Calculated properties

HISS predicts that chlorine substituting for fluorine (ClF) in AuF4Sr [I4/mcm] (1 in every 16 substituted) has a density of states within about 0.4 eV of the Fermi level of 0.438 states/eV per atom.